DFT results

rhombohedral Ca4SiO6 (R-3c) by DFT (r2SCAN) -> max. principal κ_L (300 K, BTE, r2SCAN) 7.52 W/m-K
tetragonal Li2MgCdP2 (P-4m2) by DFT (r2SCAN) -> ρ 3.21 g/cm³, energy relative to the most stable decomposition products 1 meV atom⁻¹, cohesion energy 2.85 eV/atom
tetragonal TaNi2Rh (I4/mmm) by r2SCAN, from the optical spectrum -> intraband plasma energy ħω_p 3.26 eV
cubic CdO (F-43m), temperature: 300 by Boltzmann equation in PET-MAD, on a structure that the potential relaxed and DFT didn't -> relative coherence contribution to the lattice thermal conductivity at 300 K (BTE, machine-learned potential) 1.82 %, relative contribution of four-phonon processes to the scattering of heat-carrying modes at 300 K, from the Boltzmann transport equation with a machine-learned potential 18.1 %, mean free path above which phonons carry half of the heat at 300 K (Boltzmann transport, machine-learned potential) 30.2 nm, 300 K lattice thermal conductivity (LTC) along a from the Peierls–Boltzmann equation using a machine-learned potential 14.69 W/m-K, κ_lat along the b axis at 300 K from the phonon Boltzmann equation with a machine-learned potential 14.69 W/m-K, lattice contribution to the c-axis thermal conductivity at 300 K from Boltzmann transport theory with a machine learning potential (MLP) 14.69 W/m-K
tetragonal NaTl2Pb (I4/mmm) by DFT (r2SCAN) -> average volume per atom 28.4 Å^3/atom
tetragonal Cu2BeSiTe4 (I-4) by DD-r2SCANH with spin-orbit coupling -> difference between the lowest direct and fundamental band gaps (E_dir − E_g) in DD-r2SCANH 0.32 eV
tetragonal LiMgZr (P4/nmm) by G₀W₀@r2SCAN -> τ_e at 2 eV (G₀W₀) 4.8 fs, G0W0 electron inelastic scattering length at 2 eV 1.8 nm, G0W0 electron inelastic scattering length at 5 eV 0.6 nm, inelastic lifetime τ of 2 eV holes in the G0W0 approximation 3.0 fs, G0W0 hole inelastic mean free path at 2 eV 1.2 nm
tetragonal Hf3Se2 (I4/mmm) by r2SCAN+D4 -> bulk modulus 61 GPa
monoclinic In4Te3Se (P2/c) by r2SCAN+rVV10 -> ΔH_f -0.42 eV/atom
Na3In2Sn (P21/m) by DFT (r2SCAN) -> ΔH_f -0.24 eV/atom
orthorhombic Cu2CdSiTe2S2 (Fmm2) by Boltzmann equation in r2SCAN+rVV10 -> relative coherence contribution to the lattice thermal conductivity at 300 K (BTE, r2SCAN) 3.72 %, ratio of largest to smallest principal lattice thermal conductivity at 300 K from the phonon Boltzmann equation at the r²SCAN level 1.34, lowest directional κ_L at 300 K (r2SCAN, phonon BTE) 1.95 W/m-K, mean relative spectral width of the phonon modes at 300 K from Boltzmann transport theory at the r²SCAN level 3.05 %, r2SCAN BTE lattice thermal conductivity at 300 K, averaged over x, y and z 2.38 W/m-K
LN-type ZnTiO3 by r2SCANh -> high-frequency dielectric constant 5.13, lowest optical phonon frequency ω_opt(Γ) 130 cm⁻¹, highest phonon frequency at Γ with the non-analytical term correction 810 cm⁻¹
Mo2TeSe3 (P3m1) by r2SCAN+rVV10 -> phononic thermal conductivity κ_ph parallel to the crystallographic a axis at 300 K from the BTE at the r2SCAN level 38.33 W/m-K, BTE-calculated b-direction phonon thermal conductivity κ_ph at 300 K in r2SCAN 38.33 W/m-K, c-axis lattice thermal conductivity at 300 K from the Boltzmann transport equation with r2SCAN 1.75 W/m-K, phonon mean-free-path at a normalised accumulated thermal conductivity of 0.5 at 300 K (Peierls–Boltzmann equation, r²SCAN) 110.1 nm, Tr(κ_L)/3 of the isotopically pure material at 300 K (BTE, r2SCAN functional) 28.23 W/m-K, proportion of heat-carrying phonon scattering due to four-phonon interactions in an r2SCAN BTE calculation at 300 K 2.8 %
HoAgS2 (P43212) by r2SCANh -> static relative permittivity 17.5
rhombohedral Ni2MnTi3(PO4)6 (R3) by r2SCAN+U -> ΔH_f -2.56 eV/atom
rhombohedral Fe6Co (R-3m) by DFT (r2SCAN) -> magnetization M 2.50 μB/atom